## shandite-type Sn2Rh3S2
DFT-LDA results
magnetic moment per atom: 0.00 μB per atom

## CsCl-type ZnDy(110) surface
r2SCAN meta-GGA results
surface formation energy: 1.15 J/m2

## ordered PbHf0.75Ti0.25O3 in Pm
HSE06 hybrid DFT results
static k value: 62.8

## ordered Mg0.75Zn0.25S in I-42m
r2SCAN meta-GGA results
formation energy from the elements: -1.47 eV per atom

## niobium sulfide Nb3S2 in I4/mmm, start: r²SCAN
G₀W₀@r2SCAN results
G0W0 quasiparticle weight at the Fermi level (r2SCAN starting point): 0.72
band narrowing at E_F from r2SCAN to G0W0: 5 %
r2SCAN+G0W0 occupied QP bandwidth: 7.67 eV

## Ba3Al3N5 in C2/c
HSE06 hybrid DFT results
calculated VBM–CBM gap: 2.93 eV

## Rb2CdSnS4 in I-42m
r2SCAN, on the structure from HSEsol, of the electrons alone, at long wavelengths results
refractive index from the r2SCAN meta-GGA: 2.091
Δn (r2SCAN): 0.257

## NiSb2O4 in P42/mbc, (110) surface
r2SCAN+U+rVV10 results
surface formation energy: 0.53 J/m2

## intermetallic VPd6Al(331) surface in Fm-3m
r2SCAN meta-GGA results
surface formation energy: 1.81 J/m2

## intermetallic YAuGa in Pnma
r2SCAN meta-GGA results
formation energy from the elements: -0.91 eV per atom

## rubidium indium telluride RbInTe2 in I4/mcm
r2SCAN's bands fitted to HSE06's (with spin-orbit coupling) results
bandgap of the input band structure (HSE06 with SOC): 1.63 eV

## GdTiSbO6 in P312
r2SCAN+U, with HSE06's ε∞ results
highest phonon frequency at Γ with the non-analytical term correction: 738 1/cm
refractive index for light polarised along the slowest principal axis: 2.07

## LiCaAs in Pnma, carriers: electrons, per-atom: 0.1
r2SCAN meta-GGA results
r2SCAN superconducting T_c for n-type doping of 0.1 electrons/atom: 0.0 K
r2SCAN superconducting transition temperature from anisotropic theory with 0.1 added electrons per atom: 0.1 K
e-ph coupling parameter for 0.1 excess electrons per atom using the r²SCAN functional: 0.30
logarithmic average phonon frequency ω_log at a doping of 0.1 electrons per atom in r2SCAN: 18.5 meV

## Y5Sb4Te in Immm
r2SCAN+rVV10 results
current spin polarization P (majority minus minority): 0.00 %
√⟨v_F²⟩: 7.19 10⁵ m/s
smallest unscreened plasma frequency for any polarisation direction: 2.84 eV
bulk resistivity times mean free path, ρ_0λ: 38.4 10⁻¹⁶ Ω m²
minimum ρλ over the transport axes: 32.3 10⁻¹⁶ Ω m²
ρ × λ (worst-case axis): 45.5 10⁻¹⁶ Ω m²

## GeSi3O8 in P3221
r2SCAN meta-GGA results
formation energy from the elements: -2.70 eV per atom

## CaYO4B in Pnma
r2SCAN meta-GGA results
formation energy from the elements: -3.38 eV per atom